Computed values

- LaIr$_2$Ge$_7$ [Cmmm]: r2SCAN, harmonic lowest optical phonon frequency ω$_{opt}$(Γ) in r2SCAN (< 0 if imaginary) 25 cm⁻¹, max. phonon frequency at q = 0 (r2SCAN, without NAC) 286 cm⁻¹, lowest wavenumber of the cell-doubling phonons calculated with r2SCAN (negative if imaginary) -57 cm⁻¹, max. imag. phonon freq. (r2SCAN, listed as negative, 0 if none) -57 cm⁻¹, r²SCAN maximum phonon frequency ω$_{max}$ 286 cm⁻¹
- NbO(PO$_4$) [Imm2]: r2SCAN, harmonic lowest optical phonon frequency ω$_{opt}$(Γ) in r2SCAN (< 0 if imaginary) 41 cm⁻¹, max. phonon frequency at q = 0 (r2SCAN, without NAC) 1088 cm⁻¹, lowest wavenumber of the cell-doubling phonons calculated with r2SCAN (negative if imaginary) 69 cm⁻¹, max. imag. phonon freq. (r2SCAN, listed as negative, 0 if none) 0 cm⁻¹, r²SCAN maximum phonon frequency ω$_{max}$ 1221 cm⁻¹, centre of gravity of the r²SCAN vibrational density of states 490 cm⁻¹
- MgZrGe [Pnma], element: Ge: r2SCAN, harmonic lowest optical phonon frequency ω$_{opt}$(Γ) in r2SCAN (< 0 if imaginary) 107 cm⁻¹, max. phonon frequency at q = 0 (r2SCAN, without NAC) 322 cm⁻¹, lowest wavenumber of the cell-doubling phonons calculated with r2SCAN (negative if imaginary) 65 cm⁻¹, max. imag. phonon freq. (r2SCAN, listed as negative, 0 if none) 0 cm⁻¹, r²SCAN maximum phonon frequency ω$_{max}$ 323 cm⁻¹, centre of gravity of the r²SCAN vibrational density of states 193 cm⁻¹
- GdN [Fm-3m]: r2SCAN, harmonic lowest optical phonon frequency ω$_{opt}$(Γ) in r2SCAN (< 0 if imaginary) 136 cm⁻¹, max. phonon frequency at q = 0 (r2SCAN, without NAC) 136 cm⁻¹, lowest wavenumber of the cell-doubling phonons calculated with r2SCAN (negative if imaginary) 96 cm⁻¹, max. imag. phonon freq. (r2SCAN, listed as negative, 0 if none) 0 cm⁻¹, r²SCAN maximum phonon frequency ω$_{max}$ 557 cm⁻¹, centre of gravity of the r²SCAN vibrational density of states 250 cm⁻¹
- CsRbPdP$_2$ [Cmcm], element: Rb: r2SCAN+rVV10, harmonic lowest optical phonon frequency ω$_{opt}$(Γ) in r2SCAN (< 0 if imaginary) 50 cm⁻¹, max. phonon frequency at q = 0 (r2SCAN, without NAC) 504 cm⁻¹, lowest wavenumber of the cell-doubling phonons calculated with r2SCAN (negative if imaginary) 24 cm⁻¹, max. imag. phonon freq. (r2SCAN, listed as negative, 0 if none) 0 cm⁻¹, r²SCAN maximum phonon frequency ω$_{max}$ 505 cm⁻¹, centre of gravity of the r²SCAN vibrational density of states 148 cm⁻¹
- Cs$_3$LaI$_4$Br$_2$ [P-4]: r2SCAN+rVV10, harmonic lowest optical phonon frequency ω$_{opt}$(Γ) in r2SCAN (< 0 if imaginary) 21 cm⁻¹, max. phonon frequency at q = 0 (r2SCAN, without NAC) 161 cm⁻¹, lowest wavenumber of the cell-doubling phonons calculated with r2SCAN (negative if imaginary) 13 cm⁻¹, max. imag. phonon freq. (r2SCAN, listed as negative, 0 if none) 0 cm⁻¹, r²SCAN maximum phonon frequency ω$_{max}$ 174 cm⁻¹, centre of gravity of the r²SCAN vibrational density of states 66 cm⁻¹
- ZnAl$_2$GeN$_4$ [I-4], element: Ge: r2SCAN+rVV10, harmonic lowest optical phonon frequency ω$_{opt}$(Γ) in r2SCAN (< 0 if imaginary) 203 cm⁻¹, max. phonon frequency at q = 0 (r2SCAN, without NAC) 743 cm⁻¹, lowest wavenumber of the cell-doubling phonons calculated with r2SCAN (negative if imaginary) 146 cm⁻¹, max. imag. phonon freq. (r2SCAN, listed as negative, 0 if none) 0 cm⁻¹, r²SCAN maximum phonon frequency ω$_{max}$ 864 cm⁻¹, centre of gravity of the r²SCAN vibrational density of states 477 cm⁻¹
- MgZr3P4 [Pm-3m], at: R: r2SCAN, harmonic lowest optical phonon frequency ω$_{opt}$(Γ) in r2SCAN (< 0 if imaginary) 106 cm⁻¹, max. phonon frequency at q = 0 (r2SCAN, without NAC) 329 cm⁻¹, lowest wavenumber of the cell-doubling phonons calculated with r2SCAN (negative if imaginary) 77 cm⁻¹, max. imag. phonon freq. (r2SCAN, listed as negative, 0 if none) 0 cm⁻¹, r²SCAN maximum phonon frequency ω$_{max}$ 370 cm⁻¹, centre of gravity of the r²SCAN vibrational density of states 222 cm⁻¹
- ZrBeB [P6$_3$/mmc]: r2SCAN, harmonic lowest optical phonon frequency ω$_{opt}$(Γ) in r2SCAN (< 0 if imaginary) 196 cm⁻¹, max. phonon frequency at q = 0 (r2SCAN, without NAC) 698 cm⁻¹, lowest wavenumber of the cell-doubling phonons calculated with r2SCAN (negative if imaginary) 130 cm⁻¹, max. imag. phonon freq. (r2SCAN, listed as negative, 0 if none) 0 cm⁻¹, r²SCAN maximum phonon frequency ω$_{max}$ 698 cm⁻¹, centre of gravity of the r²SCAN vibrational density of states 413 cm⁻¹
- YNbB$_4$ [P6/mmm]: r2SCAN, harmonic lowest optical phonon frequency ω$_{opt}$(Γ) in r2SCAN (< 0 if imaginary) 193 cm⁻¹, max. phonon frequency at q = 0 (r2SCAN, without NAC) 755 cm⁻¹, lowest wavenumber of the cell-doubling phonons calculated with r2SCAN (negative if imaginary) 125 cm⁻¹, max. imag. phonon freq. (r2SCAN, listed as negative, 0 if none) 0 cm⁻¹, r²SCAN maximum phonon frequency ω$_{max}$ 776 cm⁻¹, centre of gravity of the r²SCAN vibrational density of states 472 cm⁻¹
- BaPtHI [R3m], element: Ba: r2SCAN, harmonic lowest optical phonon frequency ω$_{opt}$(Γ) in r2SCAN (< 0 if imaginary) 52 cm⁻¹, max. phonon frequency at q = 0 (r2SCAN, without NAC) 2146 cm⁻¹, lowest wavenumber of the cell-doubling phonons calculated with r2SCAN (negative if imaginary) 12 cm⁻¹, max. imag. phonon freq. (r2SCAN, listed as negative, 0 if none) 0 cm⁻¹, r²SCAN maximum phonon frequency ω$_{max}$ 2155 cm⁻¹, centre of gravity of the r²SCAN vibrational density of states 343 cm⁻¹
- ScNiSi$_3$ [Cmmm], element: Ni: r2SCAN, harmonic lowest optical phonon frequency ω$_{opt}$(Γ) in r2SCAN (< 0 if imaginary) 102 cm⁻¹, max. phonon frequency at q = 0 (r2SCAN, without NAC) 494 cm⁻¹, lowest wavenumber of the cell-doubling phonons calculated with r2SCAN (negative if imaginary) 58 cm⁻¹, max. imag. phonon freq. (r2SCAN, listed as negative, 0 if none) 0 cm⁻¹, r²SCAN maximum phonon frequency ω$_{max}$ 494 cm⁻¹, centre of gravity of the r²SCAN vibrational density of states 269 cm⁻¹
- Hf$_2$IrCuSn$_2$ [I-42d], element: Sn: r2SCAN, harmonic lowest optical phonon frequency ω$_{opt}$(Γ) in r2SCAN (< 0 if imaginary) 81 cm⁻¹, max. phonon frequency at q = 0 (r2SCAN, without NAC) 209 cm⁻¹, lowest wavenumber of the cell-doubling phonons calculated with r2SCAN (negative if imaginary) 61 cm⁻¹, max. imag. phonon freq. (r2SCAN, listed as negative, 0 if none) 0 cm⁻¹, r²SCAN maximum phonon frequency ω$_{max}$ 214 cm⁻¹, centre of gravity of the r²SCAN vibrational density of states 145 cm⁻¹
- LuZnIn$_2$ [P4/mmm], element: Zn: r2SCAN, harmonic lowest optical phonon frequency ω$_{opt}$(Γ) in r2SCAN (< 0 if imaginary) 90 cm⁻¹, max. phonon frequency at q = 0 (r2SCAN, without NAC) 156 cm⁻¹, lowest wavenumber of the cell-doubling phonons calculated with r2SCAN (negative if imaginary) -11 cm⁻¹, max. imag. phonon freq. (r2SCAN, listed as negative, 0 if none) -11 cm⁻¹, r²SCAN maximum phonon frequency ω$_{max}$ 181 cm⁻¹
- Al$_6$B$_{19}$O$_{30}$N$_5$ [R3m]: r2SCAN, harmonic lowest optical phonon frequency ω$_{opt}$(Γ) in r2SCAN (< 0 if imaginary) 106 cm⁻¹, max. phonon frequency at q = 0 (r2SCAN, without NAC) 1277 cm⁻¹, lowest wavenumber of the cell-doubling phonons calculated with r2SCAN (negative if imaginary) 54 cm⁻¹, max. imag. phonon freq. (r2SCAN, listed as negative, 0 if none) 0 cm⁻¹, r²SCAN maximum phonon frequency ω$_{max}$ 1279 cm⁻¹, centre of gravity of the r²SCAN vibrational density of states 693 cm⁻¹
- rhombohedral LaGaO$_3$ [R-3c]: r2SCAN, harmonic lowest optical phonon frequency ω$_{opt}$(Γ) in r2SCAN (< 0 if imaginary) 37 cm⁻¹, max. phonon frequency at q = 0 (r2SCAN, without NAC) 719 cm⁻¹, lowest wavenumber of the cell-doubling phonons calculated with r2SCAN (negative if imaginary) 65 cm⁻¹, max. imag. phonon freq. (r2SCAN, listed as negative, 0 if none) 0 cm⁻¹, r²SCAN maximum phonon frequency ω$_{max}$ 719 cm⁻¹, centre of gravity of the r²SCAN vibrational density of states 313 cm⁻¹
- CoMnO$_4$ [Cmmm]: r2SCAN, harmonic lowest optical phonon frequency ω$_{opt}$(Γ) in r2SCAN (< 0 if imaginary) 126 cm⁻¹, max. phonon frequency at q = 0 (r2SCAN, without NAC) 781 cm⁻¹, lowest wavenumber of the cell-doubling phonons calculated with r2SCAN (negative if imaginary) 146 cm⁻¹, max. imag. phonon freq. (r2SCAN, listed as negative, 0 if none) 0 cm⁻¹, r²SCAN maximum phonon frequency ω$_{max}$ 784 cm⁻¹, centre of gravity of the r²SCAN vibrational density of states 450 cm⁻¹
- ordered Cd$_{0.5}$Zn$_{0.5}$Te [P-4m2], element: Te: r2SCAN, harmonic lowest optical phonon frequency ω$_{opt}$(Γ) in r2SCAN (< 0 if imaginary) 45 cm⁻¹, max. phonon frequency at q = 0 (r2SCAN, without NAC) 168 cm⁻¹, lowest wavenumber of the cell-doubling phonons calculated with r2SCAN (negative if imaginary) 32 cm⁻¹, max. imag. phonon freq. (r2SCAN, listed as negative, 0 if none) 0 cm⁻¹, r²SCAN maximum phonon frequency ω$_{max}$ 187 cm⁻¹, centre of gravity of the r²SCAN vibrational density of states 112 cm⁻¹
- Li3AuN4 [P-3m1]: r2SCAN, harmonic lowest optical phonon frequency ω$_{opt}$(Γ) in r2SCAN (< 0 if imaginary) 51 cm⁻¹, max. phonon frequency at q = 0 (r2SCAN, without NAC) 1974 cm⁻¹, lowest wavenumber of the cell-doubling phonons calculated with r2SCAN (negative if imaginary) 22 cm⁻¹, max. imag. phonon freq. (r2SCAN, listed as negative, 0 if none) 0 cm⁻¹, r²SCAN maximum phonon frequency ω$_{max}$ 1974 cm⁻¹, centre of gravity of the r²SCAN vibrational density of states 413 cm⁻¹
- CuTe [F-43m]: r2SCAN+rVV10, harmonic lowest optical phonon frequency ω$_{opt}$(Γ) in r2SCAN (< 0 if imaginary) 191 cm⁻¹, max. phonon frequency at q = 0 (r2SCAN, without NAC) 191 cm⁻¹, lowest wavenumber of the cell-doubling phonons calculated with r2SCAN (negative if imaginary) 43 cm⁻¹, max. imag. phonon freq. (r2SCAN, listed as negative, 0 if none) 0 cm⁻¹, r²SCAN maximum phonon frequency ω$_{max}$ 197 cm⁻¹, centre of gravity of the r²SCAN vibrational density of states 128 cm⁻¹